Computed values

Zr4TiC4N (Imm2) was studied in PET-OMat-S (machine-learned potential), where its shear modulus (Hill average) equals 157.0 GPa, its Young's modulus (Hill average) equals 381.6 GPa, its highest zone-centre vibration of the computed cell equals 630.8 cm⁻¹, its energy of mixing from Ti5C4N and Zr5C4N in the Immm structure equals 34.91 meV/atom, its Poisson's ratio (Hill average) equals 0.215 and its longitudinal speed of sound in a polycrystal equals 8.237 km/s.
ordered Sn$_{0.6}$Si$_{0.3}$Ge$_{0.1}$ (R3m) was studied in PET-OMAD-S (machine-learned potential), where its shear modulus (Hill average) equals 23.14 GPa, its Young's modulus (Hill average) equals 60.35 GPa, its elastic constant C11 equals 86.41 GPa, its elastic constant C12 equals 35.00 GPa, its elastic constant C13 equals 31.02 GPa and its elastic constant C33 equals 95.75 GPa.
Pt$_4$Ag$_5$ (I4/mmm) was studied in EAM (force field), where its shear modulus (Hill average) equals 45.64 GPa, its Young's modulus (Hill average) equals 124.5 GPa, its elastic constant C11 equals 201.8 GPa, its elastic constant C12 equals 97.03 GPa, its elastic constant C13 equals 144.0 GPa and its elastic constant C33 equals 227.2 GPa.
YScAsTe (Cm) was studied in MACE-MPA-0 (machine-learned potential), where its shear modulus (Hill average) equals 42.15 GPa, its Young's modulus (Hill average) equals 104.6 GPa, its highest zone-centre vibration of the computed cell equals 211.2 cm⁻¹, its energy of mixing from Sc2AsTe and Y2AsTe in the R-3m structure equals 16.90 meV/atom, its Poisson's ratio (Hill average) equals 0.241 and its longitudinal speed of sound in a polycrystal equals 4.707 km/s.